DFT results

According to r²SCAN+rVV10, Au2GaTe3 in Cc has a volume of 29 A^3/atom.
At the r2SCAN meta-GGA level, monoclinic Pd7Ca3As4 in C2/m shows a volume of 18 A^3/atom.
According to r2SCAN meta-GGA, monoclinic Zn3MgCa3 in C2/m has a volume of 26 A^3/atom.
According to r2SCAN meta-GGA, orthorhombic DyAsO in Imm2 has a volume of 18 A^3/atom.
At the r2SCAN meta-GGA level, rhombohedral U3PaRb2O12 in R-3m shows a volume of 20 A^3/atom.
According to r2SCAN meta-GGA, orthorhombic Sc3C2F in Immm has a volume of 13 A^3/atom.
At the r²SCAN+rVV10 level, monoclinic Pb5AgBr12 in C2/m shows a volume of 34 A^3/atom.
According to r2SCAN meta-GGA, TaNbRu in P3m1 has a volume of 16 A^3/atom.